Computed values

wurtzite GaSb (P63mc), (10-10) surface, 14.9 Å film; LAK (remark: doubtful: it includes the strain energy of another functional's geometry); surface formation energy 0.46 J m-2
MgZnF4 (Cmmm), (100) surface, 12.9 Å film; PET-MAD-S 1.6 (machine-learned potential); surface formation energy 0.62 J m-2